Computed values

ordered Hf0.5Ti0.5Si2 [Amm2] was studied in PBE (remark: doubtful: the average over energy may be far from the value at the Fermi level itself, and can even change the other way), where its N(E) within ~0.2 eV of E_F equals 0.239 states/eV per atom.